Calculated properties

PBE0-D3(BJ)//ωB97X-D3(BJ) gives the gas-phase dissociative electron attachment e⁻ + NHMe → NMe + H⁻ (parent molecule: methylaminyl radical) (remark: not checked against measurements) a 0 K thermochemical threshold energy of 2.92 eV.

r2SCAN-D4//ωB97X-D3(BJ) gives the gas-phase ion-pair formation e⁻ + AlCl(NMe3) → Al(NMe3)⁺ + Cl⁻ + e⁻ (remark: not checked against measurements) a 0 K thermochemical threshold energy of 6.35 eV.

PBE0-D3(BJ)//ωB97X-D3(BJ) gives the electron-induced dipolar dissociation of gaseous ReO2F2 into O⁻ and ReOF2⁺ (remark: not checked against measurements; a ground state's spin is unsure) a 0 K thermochemical threshold energy of 13.79 eV.

ωB97M-V//ωB97X-D3(BJ) gives the gas-phase ion-pair formation e⁻ + Al(MeCp)Me → Al(MeCp)⁺ + CH3⁻ + e⁻ (remark: not checked against measurements) a 0 K thermochemical threshold energy of 8.46 eV.

B2GP-PLYP-D3(BJ)//ωB97X-D3(BJ) predicts that the gas-phase dissociative ionization e⁻ + n-C3F7OCF=CF2 → CF3CFCF2OCFCF2⁺ (rearranged) + F + 2 e⁻ (parent molecule: perfluoro(propyl vinyl ether)) (remark: this method's mean absolute error is over its lab check's limit; a ground state's spin is unsure) has a 0 K thermochemical threshold energy of 14.00 eV.

B2GP-PLYP-D3(BJ)//ωB97X-D3(BJ) gives the gas-phase ion-pair formation e⁻ + IrCp(CO)(CNMe) → Ir(CO)(CNMe)⁺ + Cp⁻ + e⁻ (CNMe: methyl isocyanide) (remark: not checked against measurements; a ground state's spin is unsure) a 0 K thermochemical threshold energy of 9.80 eV.

PBE0-D3(BJ)//ωB97X-D3(BJ) gives the gas-phase dissociative ionization e⁻ + InCl2(dmae) → InCl(dmae) + Cl⁺ + 2 e⁻ (dmae: 2-dimethylaminoethoxo) (remark: not checked against measurements) a 0 K thermochemical threshold energy of 16.95 eV.

ωB97M-V//ωB97X-D3(BJ) gives the gas-phase dissociative ionization e⁻ + Ru(dmae) → Ru + dmae⁺ (rearranged) + 2 e⁻ (dmae: 2-dimethylaminoethoxo) (remark: not checked against measurements; a ground state's spin is unsure; an atom's spin-orbit lowering may be too small) a 0 K thermochemical threshold energy of 8.23 eV.

ωB97M-V//ωB97X-D3(BJ) predicts that the gas-phase dissociative electron attachment e⁻ + Fe(CO)2(NO) → Fe(CO)(NO)⁻ + CO (remark: not checked against measurements; spin-contaminated) has a 0 K thermochemical threshold energy of -0.13 eV.

B2GP-PLYP-D3(BJ)//ωB97X-D3(BJ) predicts that the gas-phase dissociative electron attachment e⁻ + Sb(iPr)Cl2 → SbCl2⁻ + iPr (remark: not checked against measurements; a ground state's spin is unsure) has a 0 K thermochemical threshold energy of 0.46 eV.

PBE0-D3(BJ)//ωB97X-D3(BJ) predicts that the reaction SiCl2(OH2)(g) + e⁻ → SiCl(OH2)⁺(g) + Cl(g) + 2e⁻ (remark: not checked against measurements) has a 0 K thermochemical threshold energy of 10.76 eV.

B2GP-PLYP-D3(BJ)//ωB97X-D3(BJ) gives the appearance of F⁺ from gaseous MoF3Cl2 under electron impact (co-products: MoF2Cl2 + 2 e⁻) (remark: not checked against measurements) a 0 K thermochemical threshold energy of 21.09 eV.

CCSD(T)//ωB97X-D3(BJ) predicts that the gas-phase ion-pair formation e⁻ + EtSH → CH3CH2S⁺ (rearranged) + H⁻ + e⁻ (parent molecule: ethanethiol) (remark: not checked against measurements) has a 0 K thermochemical threshold energy of 10.17 eV.

r2SCAN-D4//ωB97X-D3(BJ) predicts that dissociative electron capture by CoF2(OH) in the gas phase giving CoF2 + OH⁻ (remark: not checked against measurements) has a 0 K thermochemical threshold energy of 1.11 eV.

PBE0-D3(BJ)//ωB97X-D3(BJ) predicts that the appearance of H⁺ from gaseous SiHI under electron impact (co-products: SiI + 2 e⁻) (remark: not checked against measurements) has a 0 K thermochemical threshold energy of 16.53 eV.

r2SCAN-D4//ωB97X-D3(BJ) gives the appearance of H⁺ from gaseous RhH(CO)3 under electron impact (co-products: Rh(CO)3 + 2 e⁻) (remark: not checked against measurements) a 0 K thermochemical threshold energy of 16.56 eV.

CCSD(T)//ωB97X-D3(BJ) predicts that the gas-phase dissociative electron attachment e⁻ + VMe → V⁻ + CH3 (remark: not checked against measurements) has a 0 K thermochemical threshold energy of 1.76 eV.

B2GP-PLYP-D3(BJ)//ωB97X-D3(BJ) gives the reaction SiFCl2Br(g) + e⁻ → SiFCl2⁺(g) + Br(g) + 2e⁻ (remark: not checked against measurements) a 0 K thermochemical threshold energy of 12.11 eV.

CCSD(T)//ωB97X-D3(BJ) gives the reaction InCl2(AsH3)(g) + e⁻ → InCl(AsH3)(g) + Cl⁻(g) (remark: not checked against measurements) a 0 K thermochemical threshold energy of -1.55 eV.

PBE0-D3(BJ)//ωB97X-D3(BJ) predicts that the gas-phase dissociative electron attachment e⁻ + (SiMeCl2)2 → CH3SiClSiCl2CH3⁻ + Cl (parent molecule: 1,1,2,2-tetrachloro-1,2-dimethyldisilane) (remark: not checked against measurements) has a 0 K thermochemical threshold energy of 2.44 eV.

B2GP-PLYP-D3(BJ)//ωB97X-D3(BJ) gives the gas-phase ion-pair formation e⁻ + Sn(allyl)Me3 → SnMe3⁺ + allyl⁻ + e⁻ (remark: not checked against measurements) a 0 K thermochemical threshold energy of 8.19 eV.

B2GP-PLYP-D3(BJ)//ωB97X-D3(BJ) predicts that the process GeCl3(NC4H8)(g) + e⁻ → GeCl3(g) + NC4H8⁺(g, rearranged) + 2e⁻ (ligand: pyrrolidino) (remark: not checked against measurements) has a 0 K thermochemical threshold energy of 8.34 eV.

CCSD(T)//ωB97X-D3(BJ) predicts that the reaction SO2F2(g) + e⁻ → SO2F⁻(g) + F(g) (remark: not checked against measurements) has a 0 K thermochemical threshold energy of 0.66 eV.

B2GP-PLYP-D3(BJ)//ωB97X-D3(BJ) gives dissociative electron capture by Ge(SiCl3)Cl3 in the gas phase giving GeCl3 + SiCl3⁻ (remark: not checked against measurements) a 0 K thermochemical threshold energy of 0.14 eV.

B2GP-PLYP-D3(BJ)//ωB97X-D3(BJ) gives the gas-phase dissociative ionization e⁻ + Hf(EtCp)(NMe2)3 → Hf(NMe2)3 + EtCp⁺ + 2 e⁻ (remark: not checked against measurements; a ground state's spin is unsure) a 0 K thermochemical threshold energy of 12.32 eV.

ωB97M-V//ωB97X-D3(BJ) gives the reaction C2F4(g) + e⁻ → C2F3⁺(g) + F(g) + 2e⁻ (parent molecule: tetrafluoroethylene) (remark: a ground state's spin is unsure) a 0 K thermochemical threshold energy of 15.37 eV.

CCSD(T)//ωB97X-D3(BJ) predicts that the gas-phase dissociative electron attachment e⁻ + VO(OMe)2 → V(OMe)2⁻ + O (remark: not checked against measurements; some of this molecule's thresholds have a large triples correction; spin-contaminated) has a 0 K thermochemical threshold energy of 5.99 eV.

ωB97M-V//ωB97X-D3(BJ) predicts that the gas-phase dissociative ionization e⁻ + NbCl4(SMe) → NbCl3(SMe)⁺ + Cl + 2 e⁻ (remark: not checked against measurements) has a 0 K thermochemical threshold energy of 10.41 eV.

B2GP-PLYP-D3(BJ)//ωB97X-D3(BJ) predicts that the gas-phase dissociative electron attachment e⁻ + TiCl3(NMe2) → TiCl2(NMe2)⁻ + Cl (remark: not checked against measurements) has a 0 K thermochemical threshold energy of 3.26 eV.

ωB97M-V//ωB97X-D3(BJ) predicts that the gas-phase dissociative ionization e⁻ + Ti(vinyl)(OMe)3 → Ti(vinyl)(OMe)2 + OCH3⁺ (rearranged) + 2 e⁻ (remark: not checked against measurements) has a 0 K thermochemical threshold energy of 11.28 eV.

ωB97M-V//ωB97X-D3(BJ) gives the gas-phase dissociative electron attachment e⁻ + SiBr(OMe)2 → SiBr(OMe) + OCH3⁻ (remark: not checked against measurements) a 0 K thermochemical threshold energy of 1.22 eV.

CCSD(T)//ωB97X-D3(BJ) predicts that the gas-phase ion-pair formation e⁻ + InCl(NEtMe) → In(NEtMe)⁺ + Cl⁻ + e⁻ (remark: not checked against measurements) has a 0 K thermochemical threshold energy of 5.70 eV.